{"compound": "La-Rh-Pd compound La₆Rh₃Pd", "space_group": "P2₁/m, No. 11", "method": "r2SCAN, for the best-conducting or the mean polarisation", "remark": "above a zero of ε1 at 1.83 eV that is too damped to count", "first plasmon energy Ep (best-conducting or mean polarisation) [eV]": 10.63}
{"compound": "Sc-Zn compound Sc₃Zn₁₁", "space_group": "Immm, No. 71", "method": "r2SCAN, for the best-conducting or the mean polarisation", "remark": "above a zero of ε1 at 2.15 eV that is too damped to count", "first plasmon energy Ep (best-conducting or mean polarisation) [eV]": 13.14}
{"compound": "Sc-Ta-Co compound Sc₂TaCo₃", "space_group": "Cmmm, No. 65", "method": "r2SCAN, for the best-conducting or the mean polarisation", "remark": "above a zero of ε1 at 1.10 eV that is too damped to count", "first plasmon energy Ep (best-conducting or mean polarisation) [eV]": 15.23}
{"compound": "ordered Hf₀.₂₅Ti₀.₇₅C", "space_group": "Cmmm, No. 65", "method": "r2SCAN, for the best-conducting or the mean polarisation", "remark": "above a zero of ε1 at 0.88 eV that is too damped to count", "first plasmon energy Ep (best-conducting or mean polarisation) [eV]": 11.14}
{"compound": "Th-Al compound ThAl", "space_group": "Cmcm, No. 63", "method": "r2SCAN, for the best-conducting or the mean polarisation", "remark": "above a zero of ε1 at 1.42 eV that is too damped to count", "first plasmon energy Ep (best-conducting or mean polarisation) [eV]": 13.55}
{"compound": "Ti-Pd-Al compound TiPd₂Al₃", "space_group": "P4/mmm, No. 123", "method": "r2SCAN, for the best-conducting or the mean polarisation", "remark": "above a zero of ε1 at 2.75 eV that is too damped to count", "first plasmon energy Ep (best-conducting or mean polarisation) [eV]": 17.93}
{"compound": "Sc-Mg-Al compound Sc₃Mg₄Al", "space_group": "Im-3m, No. 229", "method": "r2SCAN, for the best-conducting or the mean polarisation", "first plasmon energy Ep (best-conducting or mean polarisation) [eV]": 12.19}
{"compound": "Sc7In3", "space_group": "Cmmm", "system": "wavelength: 633, thickness: 10", "method": "r2SCAN+rVV10, for the best-conducting or the mean polarisation", "remark": "above a zero of ε1 at 0.59 eV that is too damped to count", "first plasmon energy Ep (best-conducting or mean polarisation) [eV]": 12.99}
{"compound": "Nd₄AsTe₃", "space_group": "C2/m, No. 12", "method": "r2SCAN+rVV10, for the best-conducting or the mean polarisation", "remark": "above a zero of ε1 at 1.84 eV that is too damped to count", "first plasmon energy Ep (best-conducting or mean polarisation) [eV]": 15.48}
{"compound": "scandium zirconium nitride Sc₂ZrN₃", "space_group": "Immm, No. 71", "method": "r2SCAN+rVV10, for the best-conducting or the mean polarisation", "first plasmon energy Ep (best-conducting or mean polarisation) [eV]": 2.05}
{"compound": "Sc3AlO", "space_group": "Pm-3m", "method": "r2SCAN, for the best-conducting or the mean polarisation", "remark": "above a zero of ε1 at 0.69 eV that is too damped to count", "first plasmon energy Ep (best-conducting or mean polarisation) [eV]": 4.66}
{"compound": "yttrium zirconium nitride Y₃Zr₂N₄", "space_group": "P-3m1, No. 164", "method": "r2SCAN, for the best-conducting or the mean polarisation", "remark": "above a zero of ε1 at 2.71 eV that is too damped to count", "first plasmon energy Ep (best-conducting or mean polarisation) [eV]": 13.95}
{"compound": "tin ditelluride (SnTe₂)", "space_group": "P-3m1, No. 164", "method": "r2SCAN, for the best-conducting or the mean polarisation", "remark": "above a zero of ε1 at 0.86 eV that is too damped to count", "first plasmon energy Ep (best-conducting or mean polarisation) [eV]": 5.95}
{"compound": "PbY2O2", "space_group": "I4/mmm", "method": "r2SCAN+rVV10, for the best-conducting or the mean polarisation", "first plasmon energy Ep (best-conducting or mean polarisation) [eV]": 2.34}
{"compound": "calcium nickel arsenide Ca₃Ni₄As₄", "space_group": "Immm, No. 71", "method": "r2SCAN, for the best-conducting or the mean polarisation", "remark": "above a zero of ε1 at 1.02 eV that is too damped to count", "first plasmon energy Ep (best-conducting or mean polarisation) [eV]": 16.27}
{"compound": "orthorhombic MnCoGe", "method": "r2SCAN, for the best-conducting or the mean polarisation", "remark": "above a zero of ε1 at 0.46 eV that is too damped to count", "first plasmon energy Ep (best-conducting or mean polarisation) [eV]": 19.63}
{"compound": "Mg-Zr-Bi compound MgZrBi", "space_group": "P4/nmm, No. 129", "method": "r2SCAN, for the best-conducting or the mean polarisation", "remark": "above a zero of ε1 at 0.76 eV that is too damped to count", "first plasmon energy Ep (best-conducting or mean polarisation) [eV]": 15.41}
{"compound": "La4Te3", "space_group": "I-43d", "method": "r2SCAN+rVV10, for the best-conducting or the mean polarisation", "remark": "above a zero of ε1 at 2.43 eV that is too damped to count", "first plasmon energy Ep (best-conducting or mean polarisation) [eV]": 12.09}
{"compound": "ω-RhCu₂Al₇", "method": "r2SCAN, for the best-conducting or the mean polarisation", "remark": "above a zero of ε1 at 1.02 eV that is too damped to count", "first plasmon energy Ep (best-conducting or mean polarisation) [eV]": 16.86}
{"compound": "Zr-Sn compound Zr₅Sn₃", "space_group": "P6₃/mcm, No. 193", "method": "r2SCAN+rVV10, for the best-conducting or the mean polarisation", "remark": "above a zero of ε1 at 1.04 eV that is too damped to count", "first plasmon energy Ep (best-conducting or mean polarisation) [eV]": 16.23}
{"compound": "Ti₄CN", "space_group": "Imma, No. 74", "method": "r2SCAN+rVV10, for the best-conducting or the mean polarisation", "remark": "above a zero of ε1 at 0.36 eV that is too damped to count", "first plasmon energy Ep (best-conducting or mean polarisation) [eV]": 17.15}
{"compound": "C14 zirconium dialuminide", "space_group": "P6₃/mmc, No. 194", "method": "r2SCAN, for the best-conducting or the mean polarisation", "remark": "above a zero of ε1 at 0.59 eV that is too damped to count", "first plasmon energy Ep (best-conducting or mean polarisation) [eV]": 16.49}
{"compound": "PrSbTe", "space_group": "P4/nmm, No. 129", "method": "r2SCAN, for the best-conducting or the mean polarisation", "remark": "above a zero of ε1 at 1.97 eV that is too damped to count", "first plasmon energy Ep (best-conducting or mean polarisation) [eV]": 15.13}
{"compound": "Tc2Al", "space_group": "I4/mmm", "system": "wavelength: 350, thickness: 10", "method": "PBEsol, for the best-conducting or the mean polarisation", "remark": "above a zero of ε1 at 0.77 eV that is too damped to count", "first plasmon energy Ep (best-conducting or mean polarisation) [eV]": 18.08}
{"compound": "thulium tantalum carbide Tm₂Ta₂C₃", "space_group": "C2/m, No. 12", "method": "r2SCAN, for the best-conducting or the mean polarisation", "remark": "above a zero of ε1 at 1.28 eV that is too damped to count", "first plasmon energy Ep (best-conducting or mean polarisation) [eV]": 17.67}
{"compound": "L21 TbCu₂In", "method": "r2SCAN+rVV10, for the best-conducting or the mean polarisation", "remark": "above a zero of ε1 at 1.79 eV that is too damped to count", "first plasmon energy Ep (best-conducting or mean polarisation) [eV]": 12.89}
{"compound": "Mo₃S₃Br", "space_group": "R-3, No. 148", "method": "r2SCAN, for the best-conducting or the mean polarisation", "remark": "above a zero of ε1 at 0.81 eV that is too damped to count", "first plasmon energy Ep (best-conducting or mean polarisation) [eV]": 22.59}
{"compound": "Ac₅GeTe₄", "space_group": "I4/m, No. 87", "system": "wavelength: 555, thickness: 200", "method": "PBEsol, for the best-conducting or the mean polarisation", "remark": "above a zero of ε1 at 1.22 eV that is too damped to count", "first plasmon energy Ep (best-conducting or mean polarisation) [eV]": 10.90}
{"compound": "Ca-Mg-Au compound CaMg₄Au₂", "space_group": "P4₂/mnm, No. 136", "method": "r2SCAN, for the best-conducting or the mean polarisation", "first plasmon energy Ep (best-conducting or mean polarisation) [eV]": 9.14}
{"compound": "Y-Mg-Ni compound YMgNi₄", "space_group": "F-43m, No. 216", "method": "r2SCAN, for the best-conducting or the mean polarisation", "remark": "above a zero of ε1 at 0.42 eV that is too damped to count", "first plasmon energy Ep (best-conducting or mean polarisation) [eV]": 8.68}
{"compound": "Mn-Cu compound MnCu₈", "space_group": "I4/mmm, No. 139", "method": "r2SCAN, for the best-conducting or the mean polarisation", "remark": "above a zero of ε1 at 4.57 eV that is too damped to count", "first plasmon energy Ep (best-conducting or mean polarisation) [eV]": 10.71}
{"compound": "titanium molybdenum nitride TiMo₃N₄", "space_group": "Pm-3m, No. 221", "method": "r2SCAN, for the best-conducting or the mean polarisation", "remark": "above a zero of ε1 at 3.80 eV that is too damped to count", "first plasmon energy Ep (best-conducting or mean polarisation) [eV]": 12.51}